When YAlI4 in C2/m is calculated with r²SCAN+rVV10, the calculated VBM–CBM gap is 0.63 eV.